First-principles data

RPBE//rev-vdW-DF2 run on CuAl in C2/m, (100) surface, outer planes as cut: AlCu/Cu/Al/Al at depths of 0.0/1.1/1.2/1.5 Å, axes: 12.1 × 4.1 × 6.9 Å (remark: not checked against measurements) finished: E_vac − E_F = 4.21 eV
ωB97M-V/SMD//B3LYP-D4 with 12 explicit outer waters run on aqueous equilibrium [Co(SO4)(H2O)5] + SO4²⁻ ⇌ [Co(SO4)2(H2O)4]²⁻ + H2O, ligand, in any protonation state: sulfate (remark: this method missed its lab check; the method's mean absolute error on like measurements is 1.8 log units) finished: log10 of the stability constant at 25 °C = 2.4, standard Gibbs free energy of reaction at 25 °C = -13.6 kJ/mol
transition-state theory on rev-vdW-DF2//r2SCAN+rVV10 run on clean W(110) surface, trimethylaluminium adsorbed on a full inhibitor layer of bis(dimethylamino)dimethylsilane (bound by SiMe2(NMe2)2 → SiC4H12N* + C2H6N*; 1.3 per nm²), supercell area of 1.48 nm² (remark: not checked against measurements; with estimated vibrations) finished: activation energy for molecular desorption from the Arrhenius equation at 250 °C = 0.34 eV, log10(k_des/s⁻¹) for molecular desorption at 150 °C = 11.8, log10(k_des/s⁻¹) for molecular desorption at 250 °C = 12.6
r2SCAN+rVV10 on rev-vdW-DF2 geometries run on clean α-Al2O3(0001) surface, ordered monolayer of the phosphonic acid C12H24F3O3P (R-PO(OH)2 → RPO3H* + H*, R = 12,12,12-trifluorododecyl, H* on a surface anion), packing density 3.41 molecules/nm², 2 per supercell (remark: this kind of calculation missed its lab check; such changes were mostly too negative; protons moved, so the layer isn't quite the equation's product; includes a rearrangement of the surface) finished: coating-induced vacuum level shift without band bending = 0.27 eV
PBEsol at r2SCAN's lattice run on alpha-quartz SiO2 in P3221, B on Si's site next to N on O's site, charge +1, C1 symmetry, local vibrational mode: the 3rd highest of 3, shared by the defect's N and B, in a phonon gap (remark: its lab check passed, but had no case like this) finished: wave number within the harmonic approximation = 990 cm⁻¹
CCSD(T)//ωB97X-D3(BJ) run on dissociative (e,2e) reaction of gas-phase SiHF2Cl leading to neutral SiHF2 and the Cl⁺ ion (remark: not checked against measurements) finished: thermodynamic threshold (T = 0 K) = 17.92 eV
DD-PBE0 run on interstitial H in a non-crystalline In-Ga-Zn mixed oxide (In:Ga:Zn = 2:1:1 by moles of metal), 171-atom supercell, sample 4, E_F at the CBM, referenced to ½H2 (remark: a learned potential made the glass; not checked against measurements; includes a lasting rearrangement of the glass) finished: lowest formation energy over all sites for a hydroxyl next to two trapped electrons at charge -1 = -0.29 eV
HSE06 on r2SCAN+rVV10 geometries run on slab model of the monoclinic HfO2 (100) surface (P21/c, free-standing, 6 cation layers), biaxial strain ε = -1.5%, bare surfaces (remark: not checked against measurements; the k-mesh can miss a band edge) finished: IP (average of both sides) = 8.29 eV, mean of the top- and bottom-surface EAs = 2.89 eV, calculated band-gap energy (counting any surface states) = 5.40 eV
optB88-vdW//r2SCAN+rVV10 run on clean Mo(110) surface, reaction MoO2Cl2 → MoOCl2* + O* at a full inhibitor layer of 1-hexyne (bound by BuCCH → C6H9* + ½ H2; 5.9 per nm²), supercell area of 1.54 nm² (remark: not checked against measurements; from a constrained structure, not a true saddle; the inhibitors move aside, over an unknown barrier; the top may be a constrained point on the way into the layer) finished: E_TS relative to the separated reactants = 2.14 eV, TS energy on the inhibited surface relative to that on the uninhibited surface, each at its best site = 6.77 eV
CCSD(T)//ωB97X-D3(BJ) run on the gas-phase dissociative electron attachment e⁻ + SiMe2(NHSiMe3) → SiMe2 + NHSiMe3⁻ (remark: not checked against measurements) finished: thermodynamic threshold (T = 0 K) = 1.84 eV
transition-state theory with Eckart tunneling on ωB97M-V//ωB97X-D3(BJ) run on silyl-transfer reaction SiH3Cl + SiH4 → Si2H6 + HCl in the gas phase (remark: not checked against measurements) finished: log10 of the per-collision reaction probability at 100 °C in the high-pressure limit = -37.6, log10 of the per-collision reaction probability at 200 °C in the high-pressure limit = -30.3, log10 of the per-collision reaction probability at 300 °C in the high-pressure limit = -25.5, log10 of the per-collision reaction probability at 400 °C in the high-pressure limit = -22.1
r²SCAN run on TiSi2(001)/O/TiSi2(001) sandwich structure (C54 TiSi2, 3.4 O atoms per nm²), bottom-to-top sequence, in-plane close-packed directions aligned, indexed with a < b < c (remark: this method missed its lab check; an idealized interface; the parted faces rebuild) finished: work of separation at the weakest cut = 2.51 J/m^2
PBE0-D3(BJ)//ωB97M-V run on gas-phase reaction SiClI3 → SiClI + I2 (remark: the same calculation in ωB97M-V missed its lab check on main-group barriers; the saddle lies below the separated products) finished: enthalpy barrier at 298 K for one step = 285.0 kJ/mol
LAK on r2SCAN geometries run on amorphous In-Ga-Zn oxide (In:Ga:Zn = 1:3:6), O atom (bonded to 1 In, 1 Ga and 1 Zn; 3.49 Å from the defect) at an O vacancy (charge 0; the missing O was bonded to 1 In, 1 Ga and 1 Zn; nearest metals Ga at 1.7 Å, In at 1.8 Å, Zn at 2.5 Å, Zn at 3.3 Å and Zn at 3.5 Å) (remark: such values missed their lab check; a learned potential made the glass) finished: oxygen-17 quadrupolar coupling C_Q = 4.53 MHz
ωB97X-D3(BJ) run on metathesis reaction TiCl4 + BH3 → TiHCl3 + BH2Cl in the gas phase finished: change in entropy from reactants to products at 298 K and 1 bar = 30.8 J/(mol K), ΔZPVE from reactants to products = -0.4 kJ/mol
r²SCAN run on monoclinic ZrO2 in P21/c, Cl migration by the vacancy mechanism, path: the lowest for long-range travel within one plane, on O's site, paired with a vacancy of O, charge +3 (remark: not checked against measurements) finished: E_mig = 1.83 eV
rev-vdW-DF2//r2SCAN+rVV10 run on SiHMe3 adsorbed on amorphous InGaZnO4 with 6.9 OH per nm², adsorbed as the whole molecule, 0.86 per square nanometre (remark: not checked against measurements; one small patch, and a learned potential made the glass; the surface is metastable, as it has a lower form) finished: adsorption energy, negative when adsorption is favourable = -0.54 eV
HSE06 on r2SCAN geometries run on amorphous In2O3, O atom (bonded to 4 In; 3.29 Å from the defect) at an O vacancy holding two H (charge +2; as one H on metal and a hydroxyl; the missing O was bonded to 4 In; nearest metals In at 2.1 Å, In at 2.5 Å, In at 2.8 Å, In at 2.9 Å and In at 3.5 Å) (remark: such values missed their lab check; a learned potential made the glass) finished: oxygen-17 quadrupolar coupling C_Q = -2.37 MHz
RPBE//rev-vdW-DF2 run on BN(C(CH3)(NCH(CH3)2))(CH(CH3)2) adsorbate on the (111) face of copper (remark: the same calculation in rev-vdW-DF2 missed its lab check) finished: E_form using BH3, NH3, CH4 and H2 gases as references = 8.24 eV
r2SCAN-D4//PBE0-D3(BJ) run on the gas-phase reaction Si3H8 + HF → SiH2(SiH3)F + SiH4 (remark: not checked against measurements) finished: reaction enthalpy ΔH_r at T = 298 K = -108.4 kJ/mol
PBEsol (partly with r2SCAN force constants) + T-matrix and Boltzmann transport run on cubic BN in F-43m, No. 216, O at an interstitial site, defect conc. 1E20/cm³, charge 0 (remark: the same calculation in r2SCAN missed its lab check; from a small supercell, whose images affect the defect strongly) finished: mean phonon scattering rate at 3 THz due solely to defect-induced IFC changes = 0.36 ns⁻¹, mean phonon scattering rate at 4 THz due solely to defect-induced IFC changes = 1.5 ns⁻¹, mean phonon scattering rate at 6 THz due solely to defect-induced IFC changes = 38 ns⁻¹, mean phonon scattering rate at 8 THz due solely to defect-induced IFC changes = 97 ns⁻¹, mean phonon scattering rate at 12 THz due solely to defect-induced IFC changes = 42 ns⁻¹, mean phonon scattering rate at 16 THz due solely to defect-induced IFC changes = 64 ns⁻¹
r2SCAN+rVV10 run on SiMe3(NHSiMe3) adsorbed on Si(111), with one CH3 on each top Si atom, adsorbed as the whole molecule, 0.87 per square nanometre finished: deformation energy of the substrate = 0.00 eV, ΔE_def of the adsorbate = 0.02 eV, interaction energy of the strained adsorbate and surface in the distortion/interaction analysis = -0.44 eV, E_ads,nl (nonlocal dispersion part of the adsorption energy) = -0.35 eV
RPBE run on oxygen interstitial in an asymmetric Σ27 CSL boundary of fcc rhodium, misorientation angle 35.4°, boundary planes (1 -4 1)/(-11 -4 5), site no. 18 of 146 in order of increasing energy from a machine-learning potential, 1.09 solutes per nm² (remark: not checked against measurements) finished: ΔE_seg (reference: solute at its most stable site in bulk Rh, negative = favourable) = -1.37 eV
binary-encounter-Bethe (BEB) theory on Hartree-Fock orbitals with an ωB97M-V threshold run on gaseous Fe(C6H6), name: (benzene)iron (remark: not checked against measurements; Hartree-Fock's electronic state may differ from DFT's; spin-contaminated) finished: total ionization cross section at an incident electron energy of 50 eV = 16.3 Å², total ionization cross section at an incident electron energy of 70 eV = 17.2 Å², total ionization cross section at an incident electron energy of 100 eV = 16.8 Å², total ionization cross section at an incident electron energy of 200 eV = 13.6 Å², total ionization cross section at an incident electron energy of 500 eV = 8.17 Å², total ionization cross section at an incident electron energy of 1000 eV = 5.03 Å²
r²SCAN run on cubic diamond (C) finished: onsite force constant Φ_ii of the carbon atom along any direction = 46.2 eV/Å²
PBEsol run on polar orthorhombic (Pca21) HfO2 with La on 6.25% of the cation sites and compensating vacancies on 1.56% of the O sites, (111) film, ε_xx = ε_yy = -2%, single SQS cell (Hf30La2O63) (remark: not checked against measurements) finished: mean static relative permittivity at constant strain = 22.9, static dielectric constant perpendicular to the film plane at constant strain = 25.3, average high-frequency dielectric constant ε_∞ = 5.12, static dielectric constant for E ∥ a (long axis), clamped cell = 21.3, ε_22(0), electronic plus ionic, at fixed strain = 23.8, static k value along the polar c axis at fixed strain = 23.6
scalar-relativistic r2SCAN run on an isolated pair of neutral Rb atoms, lowest electronic state found, the interaction energy over the bare nuclei's repulsion (remark: not checked against measurements) finished: screening function at an interatomic distance of 3.5 Å = -1.67e-05
r2SCAN+rVV10//rev-vdW-DF2 run on NH2NH(ads) → NH2N(ads) + H(ads) on the Ru(10-11) surface (remark: not checked against measurements) finished: reaction energy relative to isolated adsorbed species, without coadsorbate interactions = -0.13 eV
r2SCAN molecular dynamics run on cubic Ge in Fd-3m, No. 227, recoil event initiated on the germanium sublattice, E_PKA = 17.2 eV, single run, coordination 4 Ge, 144-atom box, 0 K, recoil angle ≈3° to [100] and 52° to a PKA-to-neighbor bond vector, impact parameter b = 1.9 Å for Ge 1.5 Å ahead finished: potential energy relative to the perfect crystal at 6.33 fs = 1.00 eV, potential energy relative to the perfect crystal at 8.05 fs = 1.54 eV, potential energy relative to the perfect crystal at 11.58 fs = 2.80 eV, potential energy relative to the perfect crystal at 19.16 fs = 4.96 eV, potential energy relative to the perfect crystal at 27.49 fs = 5.62 eV, potential energy relative to the perfect crystal at 40.62 fs = 5.82 eV
B2GP-PLYP-D3(BJ)//ωB97X-D3(BJ) run on gas-phase dissociative ionization e⁻ + GaMe(SH) → GaMe⁺ + SH + 2 e⁻ (remark: not checked against measurements) finished: thermodynamic threshold (T = 0 K) = 9.81 eV
HSE06 (relaxed in HSE06) run on one added water molecule (whole or as two hydroxyls) in amorphous In-Ga-Zn oxide (In:Ga:Zn = 3:2:1), at a site beside a void where it rests at charge 0 as two hydroxyls, with O bonded to Ga at 1.98 Å, In at 2.23 Å, In at 2.44 Å, and O bonded to Ga at 1.97 Å, In at 2.18 Å, Fermi level at the conduction band minimum, against water vapour (remark: a learned potential made the glass; not checked against measurements, and a related check on crystals missed; without dispersion; one site in one model) finished: E_form, charge state 0 = -1.03 eV
RPBE ΔSCF on r2SCAN+rVV10 geometries run on bare, unpassivated NiSi(010) (space group No. 62, Pnma setting, b shortest), F atom (in C2F3O; bonded to C; one of 3 alike) of reacted CF3COOH (split into OH (on Si) and C2F3O (on Ni and Si)), 0.89 nm⁻² coverage (remark: its lab check passed, but had no case like this; the thin slab distorts; the surface is metastable, as it has a lower form; other products may be lower) finished: fluorine 1s electron binding energy below the Fermi level after calibration against a single experimental peak = 686.71 eV